Simulation summary

Formula & Symmetry & System & Method & Remark & Result \\
\hline
reaction Rh(hfac)(CO)2(g) + 1/2 Si2H6(g) → Rh(s) + SiH3OC(CF3)(CHC(CF3)(O))(g) + 2 CO(g) & - & hfac: hexafluoroacetylacetonate & RPBE//rev-vdW-DF2 & this method missed its lab check, putting depositions too far uphill & E$_{elec}$(products) − E$_{elec}$(reactants) 1.16 eV; reaction free energy at 200 °C with each gas at 1 bar -0.01 eV; reaction free energy at 300 °C with each gas at 1 bar -0.23 eV; reaction free energy at 400 °C with each gas at 1 bar -0.45 eV \\
Ni1 Si2 & #225 & freestanding 3.05 nm (110) film, 16-monolayer film, J ∥ [1-10], 300 K & r2SCAN & not checked against measurements & ballistic conductance per width G/W at -0.2 eV relative to the Fermi level 15.2 G₀/nm; ballistic conductance per width G/W at -0.1 eV relative to the Fermi level 16.3 G₀/nm; ballistic conductance per width G/W at +0.1 eV relative to the Fermi level 16.9 G₀/nm; ballistic conductance per width G/W at +0.2 eV relative to the Fermi level 19.3 G₀/nm \\
wurtzite ZnO & P63mc & interstitial Cu, charge +1, no free-carrier scattering, 1e20 defects/cm³, 300 K, relaxation-time approximation & HSE06 (partly with r2SCAN force constants) + T-matrix and Boltzmann transport & the same calculation in r2SCAN missed its lab check on dopants that give free carriers; the defect's scattering is probably a little low & upper cutoff frequency for 50% of the cumulative phonon thermal conductivity 1.6 THz; phonon mean free path at 50% cumulative thermal conductivity 160 nm \\
gaseous BCl(NMe2)2 & - & name: chlorobis(dimethylamino)borane & ωB97X-D3(BJ) & - & B–Cl distance 1.808 Å; B–N distance (center to ligand) 1.416 Å; θ_Cl-B-N 118 degrees; N-B-N bond angle 125 degrees \\
Be-Ti co-doped wurtzite AlN with 8.33% Be and 8.33% Ti on the cation sites & - & zero stress, one Al$_{40}$Be$_{4}$Ti$_{4}$N$_{48}$ special quasirandom structure (SQS) & r2SCAN+rVV10 & - & effective coordination number (ECN) of N 4.0; mean bond length at N sites 1.885 Å \\
cleavage of the Ge–O bond by aqueous F⁻ in the GeH$_{2}$(SiH$_{3}$)-OH cluster model of SiGe & - & plus 3 explicit H2O, etchant conc. 1 M, proceeding associatively & DLPNO-CCSD(T)/CBS//B3LYP-D4 plus ωB97M-V/SMD solvation & this method missed its lab check & G$_{rel}$ of the reactant complex (RC) at 25 °C, with the infinitely separated reactants set to zero 30.8 kJ/mol; ΔG(INT1, adduct) at 25 °C relative to separated reactants 54.9 kJ/mol; ΔG(separated reactants → TS2) at 25 °C (H transfer) 83.0 kJ/mol; Gibbs free energy of the second intermediate (adduct) relative to the separated reactants at 25 °C 81.4 kJ/mol; relative free energy of the product complex (PC) at 25 °C, with the sum of the isolated reactants set to zero 55.4 kJ/mol \\
low quartz (SiO$_{2}$) & - & aluminum on the silicon site next to interstitial hydrogen, charge -1, spin 1/2, about C1 symmetry, nucleus: O with 2 Si at 1.60 to 1.63 Å, 2.41 Å from the atom with the most spin & HSE06 & this charge is never the stable one & isotropic ¹⁷O HFCC -13.7 MHz; A$_{dip}$(¹⁷O) (A∥ = A$_{iso}$ + 2A_dip) -3.93 MHz; oxygen-17 quadrupole coupling constant (QCC) -5.45 MHz; electric field gradient asymmetry parameter 0.18; net unpaired spin inside the atomic Voronoi polyhedron 0.021 electrons; PAW-sphere s spin population of the atom 0.002 electrons \\
the gas-phase ion-pair formation e⁻ + ZnMe(SiH3) → Zn(SiH3)⁺ + CH3⁻ + e⁻ & - & - & ωB97M-V//ωB97X-D3(BJ) & not checked against measurements & thermochemical onset at 0 K 9.79 eV \\
amorphous In-Ga-Zn oxide (In:Ga:Zn = 1:1:2) & - & Zn atom (bonded to 4 O; 3.64 Å from the defect) at an O vacancy holding two H (charge 0; as two H on metals; the missing O was bonded to 1 In, 1 Ga and 2 Zn; nearest metals In at 1.9 Å, Zn at 2.4 Å, Zn at 2.4 Å, Ga at 2.7 Å and Zn at 3.4 Å) & LAK on r2SCAN geometries & such values missed their lab check; a learned potential made the glass; includes a lasting rearrangement of the glass & electric quadrupole interaction constant C_Q(⁶⁷Zn) 27.5 MHz \\
a-In–Ga–Zn–O with cation ratio In:Ga:Zn = 2:1:1 & - & O atom (bonded to 2 In and 1 Ga; 3.27 Å from the defect) at interstitial H (charge -1; as a hydroxyl; nearest metals Ga at 2.4 Å, Zn at 2.5 Å, In at 2.6 Å, Zn at 2.7 Å and Ga at 3.1 Å) & r2SCAN & not checked against measurements; a learned potential made the glass; metals trap two of the electrons, and in HSE06 such forms are almost never as stable as charge +1; includes a lasting rearrangement of the glass; without the cell's charged background, about 0.2 eV higher per unit of positive charge; with the core hole its sign may differ & O 1s binding energy shift in the initial-state approximation, relative to the O mean in the pristine film -0.18 eV; O 1s binding energy shift without final-state effects, relative to the same atom in the absence of the defect 0.01 eV \\
amorphous HfO$_{2}$ surface at a coverage of 6.7 OH per nm² & - & N atom (in C8H25N4Sn; bonded to 2 C and Sn; accepting an H bond from O) of reacted Sn(NMe2)4 (turned into C8H25N4Sn (with H from the slab, on Hf and O)), surface coverage 0.84 nm⁻² & r2SCAN+rVV10 & one small patch, and a learned potential made the glass; other products may be lower & minimum N–C bond length 1.45 Å; largest bonded N–C distance 1.46 Å; N–Sn bond length 2.15 Å; d(H···A) of the H-bond accepted from O 1.89 Å; vertical offset Δz from the highest non-H atom of the pre-adsorption surface 0.5 Å \\
amorphous InGaZnO4 (cooled at 3 K/ps) & - & H atom (neighbours In at 1.75 Å (which has 5 O); nearest O at 2.41 and 2.73 Å) at an O vacancy holding one H (charge -1; as H on metal; the missing O was bonded to 2 In and 1 Ga; nearest metals Ga at 1.5 Å, In at 1.8 Å, In at 2.3 Å, Zn at 3.1 Å and Zn at 3.2 Å) & LAK on r2SCAN geometries & such values missed their lab check, which had only other elements; a learned potential made the glass; it may ionize in a larger cell; metals trap two of the electrons, and in HSE06 such forms are almost never as stable as charge +1 & ²H QCC (C_Q) 0.061 MHz; quadrupolar asymmetry parameter η$_{Q}$ 0.08 \\
near-interface oxygen vacancy in a-HfO$_{2}$/a-InGaZnO$_{4}$ & - & a-HfO$_{2}$ side, 4.3 Å from interface 1, site with 3 Hf nearest neighbors, Fermi level at the valence band maximum of a-InGaZnO$_{4}$, O$_{2}$ molecule reference & HSE06 & one site in one model; a charge may be bound only by the small cell; not checked against measurements & ΔE$_{f}$, charge state 0 6.19 eV \\
W(110) with 8.0 O per nm² on its terrace & - & etch step *WO2 + *O → WO3(g) (the W is an adatom, and takes O from the terrace), 1.13 nm² cell & rev-vdW-DF2//r2SCAN+rVV10 & not checked against measurements; a higher saddle may lie on the way & forward activation energy 0.77 eV; E$_{TS}$ − E$_{products}$(ads) 0.62 eV; overall activation barrier including product desorption (maximum energy increase from any state to a subsequent one) 5.31 eV \\
reaction CH$_{3}$C(O)CC(CH$_{2}$)O* + O* → CH$_{3}$C(O)CC(CH)O* + OH* on the Ir(211) surface & - & - & rev-vdW-DF2 & this method missed its lab check & activation barrier from reactants adsorbed at infinite separation 1.53 eV \\
wurtzite CdS & P63mc & Sb on Cd's site & r2SCAN+rVV10 & - & QTAIM charge of the Sb atom with the defect in the +3 charge state 1.70 e; QTAIM charge of the Sb atom with the defect in the +2 charge state 1.40 e; QTAIM charge of the Sb atom with the defect in the +1 charge state 1.27 e \\
single Cu atom on freestanding 1T-PtSe$_{2}$ monolayer with one Se vacancy in the top Se layer & - & - & HSE06+rVV10 on r2SCAN+rVV10 geometries & not checked against measurements; the highest hop lies on one face, not in the crossing & out-of-plane diffusion barrier across the sheet from the top side, from the landing site 1.61 eV; out-of-plane diffusion barrier across the sheet from the bottom side, from the landing site 0.95 eV \\
clean Si(001)-(2×1) with a single subsurface P dopant atom just under the site & - & reaction SiH3CH3(g) → SiH2CH3* + H* (dissociative adsorption) at the two atoms of one dimer (bare Si and bare Si), 2.36 nm² supercell & RPBE//r2SCAN+rVV10 & not checked against measurements & adsorption energy prior to reaction, negative for binding 0.03 eV; E(product) − E(separated reactants) -1.68 eV \\
Ca2 Li2 O10 Ta3 & #139 & geometry optimized at the r²SCAN level & PBEsol & - & specific Sharvin conductance, (001) plane 0.0202 ×10¹⁵ S/m²; specific Sharvin conductance, (100) plane 0.225 ×10¹⁵ S/m²; specific Sharvin conductance, (110) plane 0.221 ×10¹⁵ S/m²; specific Sharvin conductance, (101) plane 0.223 ×10¹⁵ S/m²; specific Sharvin conductance, (111) plane 0.220 ×10¹⁵ S/m² \\
gas-phase reaction AlCl2(SH) → AlCl2 + SH & - & - & a collision-limit estimate on r2SCAN-D4//PBE0-D3(BJ) & not checked against measurements & log10 of the upper limit to the high-pressure-limit rate constant (s⁻¹) at 200 °C -24.1; log10 of the upper limit to the high-pressure-limit rate constant (s⁻¹) at 300 °C -16.8; log10 of the upper limit to the high-pressure-limit rate constant (s⁻¹) at 400 °C -11.8 \\
isolated neutral Ca–Bi diatomic system & - & lowest state found, referenced to the free atoms & scalar-relativistic LDA & not checked against measurements; lacks spin-orbit coupling, which matters here & pair potential V(r) at r = 1.8 Å 8.621 eV; pair potential V(r) at r = 2 Å 3.146 eV; pair potential V(r) at r = 2.2 Å 0.494 eV; pair potential V(r) at r = 2.4 Å -0.879 eV; pair potential V(r) at r = 2.6 Å -1.599 eV \\
dissociation of gas-phase CF$_{2}$BrCF$_{2}$Br⁺ into CF$_{2}$BrCFBr⁺ and F & - & parent molecule: 1,2-dibromotetrafluoroethane & ωB97M-V//ωB97X-D3(BJ) & not checked against measurements & dissociation energy (T = 0 K) 2.81 eV \\
Al1 C1 Ta2 & #194 & tungsten on the tantalum site & r2SCAN & not checked against measurements & heat of solution of tungsten (references: bulk W and bulk Ta) 1.20 eV \\
C & #227 & relaxed [111] tensile loading at a fixed hydrostatic pressure of 4 GPa, with the pressurized crystal as the stress and strain reference & HSE06 on r2SCAN geometries & on a coarse k-mesh that may miss the band edges & band-gap energy at the highest point of the r2SCAN stress–strain curve 2.13 eV \\